{"formula": "NbMoSe4", "sg": "Cm", "xc": "GFN1-xTB (tight binding)", "incompressibility [GPa]": 60}
{"formula": "Pr2TaSbTe2", "sg": "P-4m2", "case": "1 + 1 superlattice", "xc": "PET-OMat-S (machine-learned potential)", "remark": "doubtful: it relaxed to a cell whose proportions differ from the given one's by over 8%", "incompressibility [GPa]": 58}
{"formula": "CoNiSi2Ge2", "sg": "P4/mmm", "case": "2 + 2 superlattice", "xc": "PET-OMat-S (machine-learned potential)", "incompressibility [GPa]": 135}
{"formula": "TiVMo", "sg": "Imma", "xc": "PET-OMAD-S (machine-learned potential)", "incompressibility [GPa]": 164}
{"formula": "CrMoN2", "sg": "P-3m1", "xc": "MACE-MPA-0 (machine-learned potential)", "incompressibility [GPa]": 411}
{"formula": "AlB2P2As", "sg": "I-4m2", "xc": "SevenNet-0 (machine-learned potential)", "incompressibility [GPa]": 106}
{"formula": "Au3CuSn2Sb2", "sg": "P2", "case": "2 + 2 superlattice", "xc": "PET-OMAD-S (machine-learned potential)", "incompressibility [GPa]": 90}
{"formula": "FeCoPt2Pd2Ni2", "sg": "Pmmm", "case": "1 + 1 superlattice", "xc": "MACE-MPA-0 (machine-learned potential)", "incompressibility [GPa]": 198}